Calculated properties

vdW-DF2 gives Ge substituting for P (site 3 of 3) in Ga4Al3P7 (R3) (1 in 21) a substitution energy E_sub of 1.64 eV.
PBEsol gives a neutral missing Cu atom (VCu) in Pt2Cu2Al (R-3m, no. 166) (35 atoms/cell) an average DOS within approximately ±0.4 eV of the Fermi level of 0.615 states/eV per atom.
optB86b-vdW predicts that a Ga substitutional on B (GaB) in InAl2BP4 (C2, no. 5) (1-in-6 replacement) (remark: doubtful: it includes the strain energy of another functional's geometry) has a substitution energy E_sub of -2.03 eV.
PBEsol gives a (100)-oriented surface of ZrAl2Si (I4/mmm, no. 139) (slab thickness = 5.7 Å) a work function Φ of 4.53 eV.
TM gives a neutral missing Ga atom (VGa) (next to 3 P and 1 Sb) in ordered In0.5Ga0.5P0.5Sb0.5 (Cm, no. 8) (relative to the pure elements, supercell of 36 atoms) (remark: doubtful: it includes the strain energy of another functional's geometry) an energy of formation of 2.80 eV.
PET-OMat-S (machine-learned potential) gives neutral Ti on the Hf site (TiHf) in HfTi6Sn4 (R-3m, no. 166) (relative to the pure elements, supercell of 44 atoms) an energy of formation of 0.39 eV.
PBEsol gives a Ge substitutional on Si (GeSi) in a sheet of ScSiSe3 (1-in-8 replacement) a theoretical maximum gap around the Fermi energy of 1.121 eV and a theoretical HOMO-LUMO gap of 1.121 eV.
HSE06+D3(BJ) predicts that a Sb substitutional on Se (SbSe) (site 3 of 7) in TiSn3SSe7 (Pm, no. 6) (1-in-14 replacement) (remark: doubtful: it includes the strain energy of another functional's geometry) has a substitution energy E_sub of 1.61 eV.